Computed values

potassium lithium tantalum oxide (KLiTa₂O₆) (R3, rhombohedral), biaxial ε∥ = +1.5%, (0001) plane; PBEsol (remark: doubtful); largest O–ligand distance in the first coordination shell: 2.090 Å
Hf₂ZrSiO₈ (I-4m2, tetragonal); PBEsol (remark: doubtful); largest O–ligand distance in the first coordination shell: 2.054 Å
ZrSiO₄ (P2/c, monoclinic), pressurized to 3 GPa; PBE; largest O–ligand distance in the first coordination shell: 1.790 Å; (V − V0)/V0: -1.795 %
niobium tantalum oxide (Nb₃TaO₈) (C222, orthorhombic), pressurized to 8 GPa; r2SCAN; largest O–ligand distance in the first coordination shell: 2.196 Å; (V − V0)/V0: -4.327 %
GeSiO₄ (P2₁2₁2, orthorhombic), biaxial ε∥ = +1.2%, (100) plane; PBEsol; largest O–ligand distance in the first coordination shell: 1.946 Å; strain perpendicular to the (100) plane: -0.916 %
zirconium molybdenum oxide (ZrMo₂O₈) (C2/c, monoclinic), biaxial ε∥ = +3%, (010) plane; PBE; largest O–ligand distance in the first coordination shell: 2.495 Å; strain perpendicular to the (010) plane: -3.427 %
scandium aluminum oxide (ScAlO₃) (C2/m, monoclinic), -1% uniaxial deformation along [010]; PBE; largest O–ligand distance in the first coordination shell: 2.316 Å; mean transverse strain ε_trans: 0.190 %
tungsten titanium oxide (WTiO₄) (Cmmm, orthorhombic), +2.4% uniaxial deformation along [100]; PBE; largest O–ligand distance in the first coordination shell: 2.030 Å; mean transverse strain ε_trans: -0.447 %
magnesium cadmium zinc oxide (MgCdZnO₃) (Cm, monoclinic), +3% uniaxial deformation along [001]; PBEsol; largest O–ligand distance in the first coordination shell: 2.205 Å; mean transverse strain ε_trans: -1.295 %
NaLi₃Ta₂Nb₂O₁₂ (Cm, monoclinic), biaxial ε∥ = -1.5%, (001) plane; PBE; largest O–ligand distance in the first coordination shell: 2.476 Å; strain perpendicular to the (001) plane: 1.303 %
SnSiO₄ (F222, orthorhombic); PBE; largest O–ligand distance in the first coordination shell: 1.970 Å
HT-clinoenstatite MgSiO₃, biaxial ε∥ = +0.5%, (010) plane; PBE; largest O–ligand distance in the first coordination shell: 1.694 Å; strain perpendicular to the (010) plane: -0.359 %
calcium ruthenium oxide (Ca₂RuO₄) (Cmce, orthorhombic), biaxial ε∥ = -1%, (001) plane; r2SCAN; largest O–ligand distance in the first coordination shell: 2.251 Å; strain perpendicular to the (001) plane: 1.200 %
cadmium indium aluminum oxide (CdInAlO₄) (Imma, orthorhombic), biaxial ε∥ = +1.5%, (001) plane; PBE; largest O–ligand distance in the first coordination shell: 2.235 Å; strain perpendicular to the (001) plane: -1.768 %
ramsdellite MnO₂, biaxial ε∥ = +1.5%, (001) plane; PBE; largest O–ligand distance in the first coordination shell: 1.932 Å; strain perpendicular to the (001) plane: -2.072 %
TiRu3O8 (P2/m), -3% biaxial strain in the (001) plane; PBEsol; largest O–ligand distance in the first coordination shell: 1.979 Å; strain perpendicular to the (001) plane: 4.478 %
strontium zinc tungsten oxide (Sr₂ZnWO₆) (P2₁/c, monoclinic), biaxial ε∥ = -1%, (001) plane; LDA; largest O–ligand distance in the first coordination shell: 2.090 Å; strain perpendicular to the (001) plane: 1.205 %
MgZn7O8 (Pm), -1.5% uniaxial strain along [001]; PBE; largest O–ligand distance in the first coordination shell: 2.010 Å; mean transverse strain ε_trans: 0.520 %
magnesium zinc tin oxide (MgZnSn₂O₆) (Pm, monoclinic), +1% uniaxial deformation along [010]; PBEsol; largest O–ligand distance in the first coordination shell: 2.284 Å; mean transverse strain ε_trans: -0.412 %
ZrGeSiO₆ (P2, monoclinic), pressurized to 10 GPa; r2SCAN; largest O–ligand distance in the first coordination shell: 1.921 Å; (V − V0)/V0: -9.945 %
potassium niobium oxide (KNbO₃) (Amm2, orthorhombic), biaxial ε∥ = -0.75%, (100) plane; PBEsol; largest O–ligand distance in the first coordination shell: 1.994 Å; strain perpendicular to the (100) plane: 0.377 %
InGa3O6 (Cm), -3% uniaxial strain along [100]; PBE; largest O–ligand distance in the first coordination shell: 2.225 Å; mean transverse strain ε_trans: 0.885 %
barium strontium zirconium oxide (BaSrZr₂O₆) (Amm2, orthorhombic), biaxial ε∥ = +1.5%, (100) plane; PBEsol; largest O–ligand distance in the first coordination shell: 2.162 Å; strain perpendicular to the (100) plane: -0.805 %
Li₃Mn₃SbO₈ (C2/m, monoclinic), biaxial ε∥ = +1.2%, (001) plane; PBEsol; largest O–ligand distance in the first coordination shell: 2.428 Å; strain perpendicular to the (001) plane: -0.575 %